Simulation summary

We ran AK13 on Cd2SnGeN4 (I-4, no. 82) (remark: doubtful) and found that its orientationally averaged electronic relative permittivity εr,∞ is 6.694 and its orientationally averaged refractive index in the long-wavelength limit is 2.587.